At the DFT (r2SCAN) level, a Ca substitutional on Ti in Ti5Si3 (space group P6_3/mcm, #193) (the lowest of the inequivalent sites, rich limits set by the pure elements or spontaneous vacancies, ignoring other compounds) (remark: not checked against measurements) shows a heat of solution of bulk calcium at the Ti-rich limit of 2.09 eV and a heat of solution of bulk calcium at the Si-rich limit of 0.79 eV.
According to DFT (r2SCAN), a Ru substitutional on B in TaB2 (space group P6/mmm, #191) (remark: not checked against measurements; the ideal crystal is unstable in this method) has a solution energy of Ru relative to bulk Ru and bulk B of 2.09 eV.
At the r2SCAN+rVV10 on r2SCAN geometries level, atomic Ag incorporated interstitially in a-C:H ([H] = 36 at.%) (charge -1, Fermi level at mid-gap, mean over cells' lowest sites) (remark: not checked against measurements; the glass is a bond-switching model; the glass settled further in some cells) shows an insertion energy relative to bulk Ag of 2.83 eV and a dissolution energy with respect to a free Ag atom of -0.34 eV.
At the DFT (r2SCAN) level, an Ga atom dissolved interstitially in amorphous HfO2 (charge +3, Fermi level at mid-gap, mean over cells' lowest sites) (remark: not checked against measurements; a learned potential made the glass) shows an insertion energy relative to bulk Ga of -0.33 eV and a dissolution energy with respect to a free Ga atom of -3.17 eV.
According to RPBE on r2SCAN geometries, a Bi substitutional on Ta in Ta2N (space group P-31m, #162) (remark: not checked against measurements) has a solution energy of Bi relative to bulk Bi and bulk Ta of 5.28 eV.
According to DD-PBE0 on r2SCAN geometries, an extra Ge atom in organosilicate glass (SiCOH) with one methyl group to three Si (charge +2, Fermi level at mid-gap, mean over cells' lowest sites) (remark: not checked against measurements; the glass is a bond-switching model) has a dissolution energy with respect to a free Ge atom of -0.05 eV.
According to rev-vdW-DF2 on r2SCAN+rVV10 geometries, one H2 molecule in Na2Si2O5 glass (at one cell's lowest site, centred 2.57 Å from the nearest atom of the undisturbed glass, closest contact H to Na 2.51 Å) (remark: not checked against measurements; a learned potential made the glass) has a ΔE_sol (free gas → dissolved state, negative if exothermic) of -0.16 eV.
According to optB86b-vdW on r2SCAN geometries, Sb on W's site in W2C (space group P-31m) (remark: not checked against measurements) has a solution energy of Sb relative to bulk Sb and bulk W of 4.39 eV.
At the DFT (r2SCAN) level, H trapped at a vacancy of Si in Ti3SiC2 (space group P63/mmc) (H next to 3 Ti, including the vacancy's formation, H taken from H2 gas, removed Si referred to the pure element) (remark: not checked against measurements) shows an E_sol (no ZPE) of 1.17 eV and a ZPE-corrected solution energy of 1.23 eV.
According to PBEsol on r2SCAN geometries, a Sc substitutional on Nb in Nb4N3 (space group I4/mmm, #139) (the lowest of the inequivalent sites) (remark: not checked against measurements) has a solution energy of Sc relative to bulk Sc and bulk Nb of -1.52 eV.
At the PBEsol on r2SCAN geometries level, a W substitutional on Os in OsAl (space group Pm-3m, #221) (remark: not checked against measurements; may not be converged with the cell's size) shows a solution energy of W relative to bulk W and bulk Os of 1.11 eV.
According to r2SCAN+rVV10 on r2SCAN geometries, an Ti atom dissolved interstitially in amorphous Si4O5N2 (charge +1, Fermi level at mid-gap, mean over cells' lowest sites) (remark: not checked against measurements; a learned potential made the glass) has an insertion energy relative to bulk Ti of 0.44 eV and a dissolution energy with respect to a free Ti atom of -4.44 eV.